Simulation summary

Q: What does HISS give for RbLiCdS$_2$ (space group No. 12)?
A: The calculated band gap is 3.37 eV.

Q: What does r2SCAN meta-GGA give for a neutral vanadium antisite on the Ta site (next to 3 Ta, 1 Ti and 12 V) in TiTa$_3$V$_8$ (space group No. 156) (36-atom simulation cell, with respect to the elemental phases)?
A: The formation enthalpy is 0.77 eV.

Q: What does HSE06 hybrid DFT give for Y$_{25}$Sb$_5$Se$_{18}$Cl$_2$ (space group No. 5) (pair in the close arrangement)?
A: The density of states within about 0.4 eV of the Fermi energy is 0.428 states/eV per atom.

Q: What does vdW-DF-C09 give for a $\mathrm{P_{Fe}}$ center in rhombohedral BiFeO$_3$ (space group No. 161) (substituted fraction x = 1/6) (remark: doubtful: the moment doesn't fit the electron count, so bands are partly filled on this k-mesh)?
A: The total magnetization of the cell is 3.437 μ_B and the largest on-site spin moment is 3.721 μ_B.

Task: estimate the r2SCAN meta-GGA result for a neutral $\mathrm{V_{Nb}}$ center in Ta$_2$Nb$_2$Mn (space group No. 139) (25-atom simulation cell, with respect to the elemental phases).
Answer: formation enthalpy 2.87 eV

Task: estimate the DFT (PBEsol) result for Ag4Al3 (space group C2/m).
Answer: lattice parameter a 12.07 Å, unit cell dimension b 2.866 Å, lattice parameter c 7.148 Å, volumetric mass density 7.527 g/cm^3, avg. NN distance r$_{NN}$ 2.731 Å and angle β between the conventional lattice vectors a and c 113.9 deg

Q: What does HSEsol give for Ga$_2$In$_2$P$_3$As (space group No. 35)?
A: The mean atomic volume is 22.9 Å^3/atom.

Q: What does HLE16 give for a neutral $\mathrm{V_{I}}$ center in Ac$_3$O$_4$I (space group No. 123) (simulation box of 32 atoms)?
A: The largest on-site spin moment is 0.016 μ_B.

Q: What does r2SCAN meta-GGA give for the (0001) surface of VIr3 (space group P63/mmc) (8.6 Å film)?
A: The density of states within about 0.2 eV of the Fermi energy is 0.760 states/eV per atom.

Q: What does BLYP give for a $\mathrm{Cd_{Sc}}$ center in cryolite-type Na$_3$ScF$_6$ (substituted fraction x = 1/4) (remark: doubtful: it includes the strain energy of another functional's geometry)?
A: The substitution energy E$_{sub}$ is 10.31 eV.

Task: estimate the DFT (PBEsol) result for a neutral Sc vacancy (site 1 of 4) in Sc4Al3N7 (space group Cm) (42-atom cell).
Answer: calculated max. energy gap near E$_F$ 0.958 eV and calculated electronic gap between occupied and empty levels 0.000 eV

Task: estimate the rev-vdW-DF2 result for the CuGeNO (010) surface (space group No. 26) (slab thickness = 20.2 Å) (remark: doubtful: it includes the strain energy of another functional's geometry).
Answer: E$_{surf}$ 1.43 J m-2

Q: What does HSE06 hybrid DFT give for ScGaN$_2$ (space group No. 12)?
A: The calculated minimum direct band gap is 2.561 eV.

Task: estimate the DFT (PBEsol) result for a $\mathrm{Ca_{Ni}}$ center in NiO (space group No. 166) (substituted fraction x = 1/14).
Answer: total magnetization of the cell 2 μ_B and largest on-site spin moment 1.324 μ_B

Task: estimate the HISS result for the Sc$_6$Ru$_5$Co (001) surface (space group No. 71) (slab thickness = 13.4 Å) (remark: doubtful: it includes the strain energy of another functional's geometry).
Answer: E$_{surf}$ 2.18 J m-2

Q: What does SevenNet-0 (machine-learned potential) give for Au$_4$InSb$_3$O$_8$ (space group No. 166)?
A: The B$_0$ is 77 GPa.

Task: estimate the DFT (PBEsol) result for the PtCu (001) surface (space group No. 141) (slab thickness = 15.2 Å).
Answer: E$_{surf}$ 2.12 J m-2

Q: What does DFT (PBEsol) give for a 2D sheet of Sb$_2$S$_3$?
A: The ionization potential (IP) is 5.03 eV.

Task: estimate the DFT (PBEsol) result for a neutral $\mathrm{V_{Ti}}$ center (6-fold site) in Ti$_3$InN$_2$ (space group No. 194) (48-atom simulation cell, with respect to the elemental phases).
Answer: formation enthalpy 3.68 eV

Q: What does DFT (PBEsol) give for the (110) surface of K2LaO6At (space group Fm-3m) (9.2 Å film) (remark: doubtful: the gap is so narrow that the bands may be crossed or inverted)?
A: The calculated minimum direct band gap is 0.226 eV.

Task: estimate the PET-OMat-S (machine-learned potential) result for the TiPdNiAu (100) surface (space group No. 119) (slab thickness = 9.6 Å).
Answer: E$_{surf}$ 1.82 J m-2

Task: estimate the r2SCANh result for a $\mathrm{In_{Ga}}$ center (site 3 of 4) in Ga$_4$Al$_3$AsSb$_6$ (space group No. 8) (substituted fraction x = 1/12).
Answer: calculated max. energy gap near E$_F$ 0.227 eV and calculated electronic gap between occupied and empty levels 0.227 eV

Task: estimate the PET-OMAD-S (machine-learned potential) result for Ga$_3$AlP$_2$Sb$_2$ (space group No. 156).
Answer: elastic stiffness constant C$_{44}$ 25.73 GPa, isotropic Poisson ratio (VRH) 0.287, empirically predicted hardness H$_V$ 4.520 GPa, aggregate compressional wave velocity V$_P$ 4.651 km s⁻¹, polycrystalline shear wave velocity 2.540 km s⁻¹ and Θ$_D$ (elastic) 291.4 K

Q: What does WC give for the Ba$_2$SrWO$_6$ (010) surface (space group No. 12) (slab thickness = 9.0 Å)?
A: The ionization potential (IP) is 4.89 eV.

Q: What does r2SCAN meta-GGA give for a neutral $\mathrm{Mo_{Ti}}$ center in TiTaMo$_2$ (space group No. 99) (simulation box of 32 atoms)?
A: The density of states within about 0.4 eV of the Fermi energy is 0.898 states/eV per atom.

Q: What does HSEsol give for the CsCNSe (100) surface (space group No. 62) (slab thickness = 8.1 Å)?
A: The ionization potential (IP) is 5.96 eV.

Task: estimate the rev-vdW-DF2 result for a $\mathrm{Co_{Ru}}$ center (site 2 of 2) in Ru$_2$Si (space group No. 62) (substituted fraction x = 1/16).
Answer: density of states within about 0.4 eV of the Fermi energy 0.803 states/eV per atom

Q: What does vdW-DF-cx give for LiSnAs (space group No. 166)?
A: The B$_0$ is 44 GPa.

Q: What does optPBE-vdW give for the SrMn$_2$C$_2$ (100) surface (space group No. 139) (slab thickness = 7.1 Å)?
A: The calculated band gap is 0.00 eV.

Task: estimate the r2SCAN+D4 result for the CdHg$_2$Zn$_2$Se$_5$ (100) surface (space group No. 119) (slab thickness = 8.3 Å).
Answer: calculated band gap 1.25 eV

Task: estimate the r2SCAN meta-GGA result for a neutral $\mathrm{Al_{Hf}}$ center in Hf$_2$RuAl$_3$ (space group No. 166) (simulation box of 24 atoms).
Answer: density of states within about 0.4 eV of the Fermi energy 0.660 states/eV per atom

Q: What does DFT (PBEsol) give for the (010) surface of monoclinic ScOF (space group P21/c) (7.7 Å film)?
A: The E$_{surf}$ is 2.07 J m-2.